DFT results

Q: What does r2SCAN give for Ni2ZrY (P2_1/m)?
A: The RMS Fermi velocity vF,rms is 3.19 10⁵ m/s, the ωp,a is 3.27 eV, the b-axis plasma energy ħω_p is 3.56 eV and the c-axis plasma frequency is 2.66 eV.

Task: estimate the r2SCAN result for the (001) face of ZnCu2GeTe4 (I-42m).
Answer: E_vac − E_VBM 4.7 eV

Task: estimate the r2SCAN result for Ga3Ni4Mn (R-3m).
Answer: net magnetization 0.6 Bohr magnetons per atom

Q: What does PBEsol give for InIrLi2 (F-43m)?
A: The calculated density is 8.81 g/cm^3, the energy relative to competing phases is 34 meV atom⁻¹ and the total DOS at the Fermi energy is 0.31 per eV per atom.

Q: What does HSE06 give for Sb3O4F (P2/c)?
A: The calculated energy band gap is 3.6 eV.

Q: What does r2SCAN+rVV10 give for Ti6O (P-31m)?
A: The calculated density is 4.76 g/cm^3, the energy relative to competing phases is 12 meV atom⁻¹, the E_coh is 5.51 eV atom⁻¹ and the total DOS at the Fermi energy is 0.61 per eV per atom.

Task: estimate the DD-RSH-CAM result for TiSc2O5 (Cmc2_1).
Answer: calculated minimum direct energy gap less the fundamental gap with the dielectric-dependent range-separated hybrid DD-RSH-CAM 0.05 eV

Task: estimate the r2SCAN+rVV10 result for NbTl3S4 (I-43m).
Answer: shear modulus G 6.8 GPa and E-modulus 18.9 GPa

Task: estimate the r2SCAN result for IrSc6O12 (R-3).
Answer: elongation of the equilibrium crystal shape 1, flatness of the equilibrium crystal habit 1.28, proportion of the equilibrium particle surface occupied by the dominant facet type 55 %, weighted surface energy of the Wulff shape 1.128 J/m^2, formation energy E_f of 5 nm NPs -3.082 eV atom⁻¹ and Wulff shape sphericity Ψ 0.86

Q: What does r2SCAN+rVV10 give for HoTl3Se3 (P2_1/m)?
A: The ΔEf is -1.1 eV atom⁻¹.

Q: What does the study of a defect (r2SCAN+rVV10, against HSE06's band edges) give for the sulfur interstitial in In2Ag2Te3Se (C2)?
A: The defect formation energy E_f (EF at midgap, most favorable chemical potentials) is 1.47 eV and the interstitial formation energy at mid-gap (elemental reference) is 0.94 eV.

Task: estimate the r2SCAN result for a neutral Sr vacancy in Sr3Au4Ga4 (Immm) (Sr-rich).
Answer: E_form 3.2 eV

Task: estimate the r2SCAN+rVV10 result for the (112) face of TiCs2S3 (Cmcm).
Answer: γ_surf 0.3 J/m^2

Q: What does RPBE give for the (211) face of Ga4Ni4Pr3 (I-43m)?
A: The H adsorption energy (RPBE) is -0.82 eV, the RPBE adsorption energy of NH2 is -0.86 eV and the ΔE(*H) − ΔE(*NH2) (GGA-RPBE) is 0.04 eV.

Task: estimate the r2SCAN+rVV10 result for the (001) face of AlTa3 (Cmcm).
Answer: vacuum work function 5.0 eV

Task: estimate the r2SCAN+rVV10 result for sulvanite-type TaCu3Te4.
Answer: calculated density 7.12 g/cm^3 and E_coh 4.14 eV atom⁻¹